crystal & case & functional & remark & result \\
\hline
α-cristobalite SiO$_2$(101) surface with 4.9 single silanol groups per nm² & band of the O-H stretch of weakly hydrogen-bonded OH bonded to Si (the lower in wavenumber of 2 such; one mode per cell) at the reacting site before the step Hf-O-H* + HfCl4 → Hf-O-HfCl3* + HCl (earlier: HfCl4 binds at O-H and loses Cl as HCl, then H2O replaces the grafted group's Cl with OH, releasing HCl (three times)), supercell cross-section 1.6 nm² & PBEsol & not checked against measurements & infrared intensity (per cell, field normal to the surface) 14 km/mol \\
fluorinated α-Al2O3(0001), with 15.3 bridging F per nm² & band of the antisymmetric Al-F stretch of F bonded to two Al (mixed with the motion of the slab's own bonds; skeletal bend at Al bonded to three F and three O; the lower in wavenumber of 2 such; 8 modes per cell), supercell cross-section 1.4 nm² & r2SCAN+rVV10 & not checked against measurements; less sure, as it couples to atoms that were held & infrared intensity (per cell, field normal to the surface) 0.0 km/mol \\
(110)-oriented silicon with hydrogen surface termination outside the reaction site & band of the bend of SiH bonded to three Si (8 modes per cell) at the reacting site after the step SiHCl3(g) → SiCl3* + H* (at two bonded surface atoms (bare Si and bare Si)), supercell cross-section 1.3 nm² & PBEsol & not checked against measurements; the product may have lower forms & infrared intensity (per cell, field normal to the surface) 3.6 km/mol \\
β-Si3N4(0001) with 6.0 NH2 and 6.0 NH per nm² & band of the antisymmetric N-H stretch of weakly hydrogen-bonded NH2 bonded to Si (5 modes per cell) at the reacting site after the step N-H* + MoCl5 → N-MoCl4* + HCl, 1.5 nm² cell & PBEsol & not checked against measurements; the product may have lower forms & infrared intensity (per cell, field normal to the surface) 41 km/mol \\
hydroxylated m-HfO$_2$(-111) (2.3 terminal OH and 2.3 μ-OH per nm²) & band of the skeletal bend at S bonded to C and two Hf (mixed with the skeletal bend at Hf bonded to six O and S; skeletal bend at CH2 bonded to C and S; one mode per cell) at the reacting site after the step OH* + EtSH → SEt* + H2O, supercell cross-section 1.3 nm² & PBEsol & not checked against measurements; the product may have lower forms; rough, from few k-points & infrared intensity (per cell, summed over both in-plane directions) 28 km/mol \\
Co(0001) with no preadsorbed species & band of the antisymmetric C-H stretch of CH3 bonded to C (2 modes per cell) at the reacting site after the step EtSH → SEt* + H* (EtSH dissociates at a bond to H), supercell cross-section 0.8 nm² & r2SCAN+rVV10 & not checked against measurements; the product may have lower forms & infrared intensity (per cell, field normal to the surface) 9.9 km/mol \\
Ru(0001) with no preadsorbed species & band of the wag of CH2 bonded to C and S (mixed with the rock of CH3 bonded to C; one mode per cell) at the reacting site after the step EtSH → SEt* + H* (EtSH dissociates at a bond to H), supercell cross-section 1.0 nm² & PBEsol & not checked against measurements; the product may have lower forms & infrared intensity (per cell, field normal to the surface) 8.2 km/mol \\
Ge(100)-2×1 saturated with one OH and one H per dimer (OH groups aligned on one side of the row) & band of the rock of CH3 bonded to C (mixed with the rock of CH3 bonded to N; the highest in wavenumber of 3 such; 4 modes per cell) at the reacting site after the step O-H* + Hf(NEtMe)4 → O-Hf(NEtMe)3* + HNEtMe, supercell cross-section 1.3 nm² & PBEsol & not checked against measurements; the product may have lower forms; rough, from few k-points & infrared intensity (per cell, summed over both in-plane directions) 29 km/mol \\
AlN(10-10) slab with a single H adsorbed on every top-layer N and a single NH$_2$ on every top-layer Al & band of the C-H stretch of CH3 bonded to N (the highest in wavenumber of 3 such; one mode per cell) at the reacting site after the step N-H* + Hf(NEtMe)4 → N-Hf(NEtMe)3* + HNEtMe, supercell cross-section 0.9 nm² & rev-vdW-DF2 & not checked against measurements; the product may have lower forms & infrared intensity (per cell, field normal to the surface) 2.7 km/mol \\
hydroxylated MgO(111), with 13.1 bridging OH per nm² & band of the antisymmetric Mo-O stretch of O bonded to Mo (one mode per cell) at the reacting site after the step O-H* + MoO2Cl2 → O-MoO2Cl* + HCl, supercell cross-section 0.9 nm² & rev-vdW-DF2 & not checked against measurements; the product may have lower forms & infrared intensity (per cell, field normal to the surface) 0.0 km/mol \\
clean Si0.5Ge0.5(001)-2×1 & band of the Si-H stretch of SiH bonded to two Cl and Si (one mode per cell) at the reacting site after the step SiH2Cl2(g) → SiHCl2* + H* (at the two atoms of one dimer (bare Si and bare Si)), 2.5 nm² cell & r2SCAN+rVV10 & not checked against measurements; this method's intensities are noisy on Si and Ge, and weak ones by twofold or more; the product may have lower forms & infrared intensity (per cell, field normal to the surface) 0.2 km/mol \\